Computed values

[hybrid DFT (HSE06)] zinc-blende GaP, V_{Ga}–H_{i}, charge -1, spin 1/2, about Cs symmetry, nucleus: P with 4 Ga at 2.36 to 2.38 Å, 3.82 Å from the atom with the most spin, mean of 2 alike (remark: the isotropic part lacks core polarization): isotropic component of the phosphorus-31 hyperfine tensor = 41.8 MHz, dipolar ³¹P hyperfine coupling T (A∥ = A_iso + 2T) = 17.7 MHz
[r²SCAN on HSE06 geometries] ZB InP, In_{P} defect, charge +1, spin 3/2, about Td symmetry, nucleus: P with 4 In at 2.54 to 2.56 Å, 4.24 Å from the atom with the most spin, mean of 12 alike (remark: the isotropic part lacks core polarization): isotropic component of the phosphorus-31 hyperfine tensor = 25.1 MHz, dipolar ³¹P hyperfine coupling T (A∥ = A_iso + 2T) = 7.65 MHz